Calculated properties

Crystal; Case; Theory; Erbium Bader net charge at a total defect charge of 0 [e]
C-type dysprosium oxide; dysprosium-site erbium (Er_Dy), at the 8a Wyckoff position with 6 O nearest neighbours, average distance 2.28 Å; r2SCAN; 2.19